Simulation summary

At the r2SCAN+rVV10 level, rutile TiO2 with 3 B for Ti and 1 interstitial B in 12 formula units (lowest arrangement found, stress-free, space group P1, the ideal rutile cell's axes a ≤ b) (remark: not checked against measurements; the rutile cell is partly reconstructed; the rutile cell can't hold a distortion that may lower it; the cell is polar, so this may be a frozen ferroelectric's response; undoped rutile TiO2 comes out much too soft; includes local shifts around the defects) shows an ionic polarization from formal charges of 39.8 μC/cm².
At the DFT (LDA) level, a rutile cell of 16 TiO2 formula units in which 1 Lu and 1 Ta occupy Ti sites (lowest-energy arrangement identified, zero stress, space group Cm (No. 8), axes of the ideal rutile cell with a ≤ b) (remark: not checked against measurements; the rutile cell can't hold a distortion that may lower it; functionals disagree on how polar it is; the cell is polar, so this may be a frozen ferroelectric's response; undoped rutile TiO2 comes out much too soft; includes local shifts around the defects) shows an ionic polarization from formal charges of 1.2 μC/cm².